Simulation summary

formula; theory; work of separation W_sep [J m-2]; shortest nearest-neighbor distance across the interface [angstrom]; interface dipole (ID) [eV]
ZnS(110) [F-43m] on Sm2O2Se(01-11) [P-3m1]; r²SCAN+rVV10; 0.569; 2.05; 0.912